DFT results

| Crystal | Functional | Remark | Result |
|---|---|---|---|
| gas-phase reaction CdEt → Cd + Et | CCSD(T)//PBE0-D3(BJ) | - | bond dissociation energy at 298 K (as an enthalpy) 20.3 kJ mol⁻¹ |
| reaction CH2CHCHC* → CHCHCHC* + H* on Si-terminated ZrSi2(021) (axes c < a < b) | optB88-vdW//rev-vdW-DF2 | the same calculation in rev-vdW-DF2 missed its lab check | forward activation barrier from the adsorbed reactant 1.00 eV |